Calculated properties

Fe4Co2PtNi (space group P4/mmm), Ga substituting for Pt, 1 in 4 / GGA-PBEsol / near-Fermi-level density of states (DOS, window half-width ≈ 0.4 eV) 1.115 states/eV per atom / spin polarisation near the Fermi level -23.11 % / net spin magnetic moment per cell 55.63 μ_B / largest on-site spin moment 2.600 μ_B
antiperovskite MgCo3C (space group Pm-3m), point defect Cu_Mg, 25% Cu doping / r2SCAN meta-GGA (remark: doubtful: the cells may be in different spin or electronic states, so their differences needn't come from the stated change) / near-Fermi-level density of states (DOS, window half-width ≈ 0.4 eV) 0.788 states/eV per atom / spin polarisation near the Fermi level -58.19 % / net spin magnetic moment per cell 16.2 μ_B / largest on-site spin moment 1.413 μ_B
Ru2Cl5I (space group Amm2), neutral Cl vacancy (site 3 of 3), 32-atom cell / DFT-LDA / near-Fermi-level density of states (DOS, window half-width ≈ 0.4 eV) 0.778 states/eV per atom
C7 Ge1 Si7 Sn1 (space group Pmm2), neutral point defect F_i, cell size N_atoms = 32 / r2SCAN meta-GGA / near-Fermi-level density of states (DOS, window half-width ≈ 0.4 eV) 0.051 states/eV per atom
Sc5Sn3 (space group P63/mcm) / DFT-LDA / near-Fermi-level density of states (DOS, window half-width ≈ 0.4 eV) 0.819 states/eV per atom
Al2 Ca1 Pt1 (space group R3m), point defect Na_Ca, 1 in every 8 substituted / GGA-PBEsol (remark: doubtful) / near-Fermi-level density of states (DOS, window half-width ≈ 0.4 eV) 0.400 states/eV per atom
In3 Ru2 Sc3 (space group P-62m) / vdW-DF-cx / near-Fermi-level density of states (DOS, window half-width ≈ 0.4 eV) 0.706 states/eV per atom
Al2 Co1 Cu1 Ni1 (space group P3m1), point defect Au_Cu, 1 in every 6 substituted / BLYP / near-Fermi-level density of states (DOS, window half-width ≈ 0.4 eV) 0.583 states/eV per atom